m-hafnium dioxide, defect pair of interstitial H and interstitial N, μ_tot(q = +1) = 1 μB, μ_tot(q = 0) = 0 μB, q = 0 in a metastable atomic configuration by r2SCAN (remark: one charge is never the lowest (negative U); such barriers missed their lab check, and real ones can be far lower) => classical thermal barrier for electron capture from the 1D configuration-coordinate model, starting charge state +1 0.64 eV, Marcus barrier for conduction-band electron capture by the +1 charge state 0.64 eV
4H-carborundum, interstitial Rh, total magnetic moment 0 μB for q = +3 and 1 μB for q = +2 by HISS (remark: such barriers missed their lab check, and real ones can be far lower) => Eb,p (classical, CC diagram, q = +2 before capture) 0.04 eV, hole capture barrier from Marcus theory (initial charge state +2) 0.05 eV
wurtzite GaN (P63mc), Ca on Ga's site next to interstitial H, net spin 1 μB at charge +1 and 0 μB at charge 0 by DD-r2SCAN (remark: from an extrapolated curve; such barriers missed their lab check, and real ones can be far lower) => Eb,p (classical, CC diagram, q = 0 before capture) 0.03 eV, hole capture barrier from Marcus theory (initial charge state 0) 0.03 eV